Simulation summary

Crystal; Case; Method; Remark; Result
uncoated θ-TaN(0001) whose outermost layer is Ta; ordered monolayer of the phosphonic acid C6H7O3P (R-PO(OH)2 → RPO3H* + ½ H2, R = phenyl), areal density 3.84 nm⁻², 2-molecule supercell; rev-vdW-DF2; "not every molecule is bonded to the surface; a ring has leant over, and binds through its carbons; a proton has passed between the heads, so the equation gives their average form"; "average number of molecule–surface bonds 6 per molecule; average O–Ta bond length (molecule–surface) 2.00 Å; average C–Ta bond length (molecule–surface) 2.43 Å"
bare W(110) substrate; ordered monolayer of the carboxylic acid C7H6O2 (R-COOH → RCOO* + ½ H2, R = phenyl), areal density 4.04 nm⁻², 2-molecule supercell; rev-vdW-DF2; "a carboxylate has bent over, and binds through its carbon too; a ring has leant over, and binds through its carbons"; "average number of molecule–surface bonds 5.5 per molecule; average C–W bond length (molecule–surface) 2.45 Å"